Crystal, Symmetry, Theory, Result
trigonal NiNpCl₆, "P3̄1m, trigonal", r²SCAN+U+rVV10, volume 26.7 Å³ per atom
Ba2CaMg3, P4/mmm, r2SCAN meta-GGA, unscreened plasma energy of free electrons 3.71 eV; least unscreened plasma energy over polarisations 3.40 eV; lowest plasmon 8.55 eV; plasmonic quality −ε1/ε2 at 633 nm 0.31; sunlight absorbed by an opaque piece 37 %; daylight through a 10 nm film 36 %